Computed values

ordered Sb2S1.5Te1.5 in C2/m (under uniaxial strain of +1.2% in the [001] direction) was studied in SevenNet-0+D3(BJ) (machine-learned potential), where its strain energy equals 0.375 meV atom⁻¹ and its uniaxial normal stress (compression negative) equals 0.361 GPa.